oxygen vacancy with incorporated fluorine near the interface between amorphous Hf<sub>0.5</sub>Zr<sub>0.5</sub>O<sub>2</sub> and the amorphous SiO<sub>2</sub> beneath it, a-Hf<sub>0.5</sub>Zr<sub>0.5</sub>O<sub>2</sub> side of interface 1, d = 0.3 Å / TASK (remark: one site in one model; a metastable level in HSE06; includes a wider rearrangement of the stack; its depth differs with its charge; the same calculation in HSE06 missed its lab check) / (0/-1) charge transition level above the a-Hf<sub>0.5</sub>Zr<sub>0.5</sub>O<sub>2</sub> VBM 2.87 eV